First-principles data

According to HSE06, a La-on-Zr substitution (La_Zr) in ordered Hf₀.₅Zr₀.₅O₂ in Pc (total magnetization (μB): 1 for q = 0, 0 for q = -1) (remark: the same atoms are lower as another defect) has a mass-weighted displacement ΔQ between the charge states (0/-1) of 2.90 amu^½ Å and a largest displacement of an atom between the charge states (0/-1) of 0.24 Å.
At the HISS level, the Ag-vacancy pair (Ag_Zn–V_O) in zinc monoxide (total magnetization (μB): 1 for q = 0, 0 for q = -1) (remark: one charge is never the lowest (negative U); this method missed its lab check) shows a transition level above valence band (0/-1) of 2.23 eV and a transition level below conduction band (0/-1) of 1.23 eV.
According to HSE06, Co on La's site in hexagonal La2O3 in P-3m1 (charge -1, spin 3/2, about C3v symmetry, nucleus: La with 8 O at 2.35 to 3.24 Å, 5.32 Å from the atom with the most spin) (remark: hardly checked against measurements for such a metal; the isotropic part lacks core polarization) has a principal ¹³⁹La hyperfine value (smallest in size) of 0.84 MHz, a principal ¹³⁹La hyperfine value (middle in size) of 0.84 MHz and a principal ¹³⁹La hyperfine value (largest in size) of 1.89 MHz.
According to r2SCAN on HSE06 geometries, the P-Y pair (P_Si–Y_Zr) in zircon-type ZrSiO₄ (charge +1, spin 1/2, about Cs symmetry, nucleus: Zr with 8 O at 2.06 to 2.28 Å, 2.28 Å from the atom with the most spin) (remark: the isotropic part lacks core polarization; in a test radical the isotropic part was over 25% off the all-electron value) has an axial ⁹¹Zr hyperfine coupling b (A∥ = a + 2b) of 0.30 MHz.
At the ωB97M-V//ωB97X-D3(BJ) level, the gas-phase dissociative electron attachment e⁻ + InMe3(C2H4) → InMe2(C2H4)⁻ (as loosely held pieces) + CH3 (remark: not checked against measurements) shows a thermochemical threshold energy at 0 K of 1.69 eV.
According to r2SCAN ΔSCF on r2SCAN+rVV10 geometries, a Hf atom (in Cl2Hf; bonded to 2 Cl, and to 5 Ti of the surface) of reacted HfCl4 (split into Cl2Hf (on Ti) and 2 × Cl (on Ti)) on adsorbate-free Ti (0001) facet (coverage 0.84 × 10¹⁴ cm⁻²) (remark: its lab check passed, but had no case like this; its calibration, in a metal, may not carry over; other products may be lower; less sure for a transition metal in a compound) has a core-level Hf 4f7/2 binding energy (from the Fermi level, calibrated to one measured line) of 14.70 eV.
At the r2SCAN level, a Fe-on-Hf substitution (Fe_Hf) in polar orthorhombic hafnium dioxide in Pca2₁ (remark: this charge state isn't settled) shows a distance from the Fe atom to its nearest neighbour, O (charge -4) of 1.90 Å and a displacement of the Fe atom from the lattice site (charge -4) of 1.12 Å.
According to TASK, the C-site vacancy in the interface region of SiO₂ on a 4H-SiC(112̄0) substrate (2.3 Å inside the 4H-SiC as measured from interface 1, site with 4 bonds to Si) (remark: one site in one model; shallow levels aren't counted; the carrier is trapped on other atoms nearby; involves a charge that breaks a bond of the interface's own) has a stable charge with the Fermi level at the VBM of 4H-SiC of 1 e and a stable charge with the Fermi level at the CBM of 4H-SiC of -2 e.
According to LAK on r2SCAN geometries, a Zn atom (bonded to 4 O; 3.46 Å from the defect) at interstitial H (charge -1; as H on metal; nearest metals Ga at 1.8 Å, In at 1.9 Å, Ga at 2.6 Å, In at 2.8 Å and Zn at 3.5 Å) in amorphous InGaZnO₄ generated with a cooling rate of 3 K/ps (remark: such values missed their lab check; a learned potential made the glass; usually not the lowest form at this charge; includes a lasting rearrangement of the glass) has a quadrupole coupling C_Q of ⁶⁷Zn of -17.5 MHz.
At the r2SCAN on HSE06 geometries level, the Ge-Zn pair (Ge_Al–Zn_Al) in aluminium nitride (charge +1, spin 1/2, about C1 symmetry, nucleus: N with 3 Al at 1.84 to 1.89 Å and 1 Zn at 1.96 Å, 3.29 Å from the atom with the most spin) shows a quadrupole coupling eQVzz/h of ¹⁴N of 1.07 MHz and a net spin on the atom (in its Voronoi cell) of 0.067 electrons.
According to r2SCAN with HSE06 band edges, interstitial Fe in MgZn7Se8 in F-43m (an ordered alloy) (remark: a lower state may be missing) has a zero phonon line (electron capture at charge +2) of 1.42 eV, a relaxation energy (electron capture at charge +2) of 0.42 eV, a mean phonon energy (electron capture at charge +2) of 19 meV, a lower bound on the Huang Rhys factor (electron capture at charge +2) of 22.8, a classical barrier to nonradiative capture (electron capture at charge +2) of 0.60 eV and an emission width at 300 K (electron capture at charge +2) of 0.36 eV.
At the rev-vdW-DF2 level, the dissociation of cyclo[C(CO)CHCHCHCH]* into cyclo[CCHCHCHCH]* and CO* on Ir(100) shows a C-C distance in the transition state (breaking bond) of 1.97 Å, a magnitude of the transition state's imaginary frequency (rigid slab) of 386 cm-1, a net Bader charge on the adsorbate in the transition state of -0.27 e and a zero-point correction to the forward barrier of -0.06 eV.